SiF3 adsorbed on Si-terminated NbSi2(10-12) by rev-vdW-DF2 -> nearest surface Nb distance from adsorbate Si 2.65 Å, maximum F–Si bond distance in the adsorbate 1.62 Å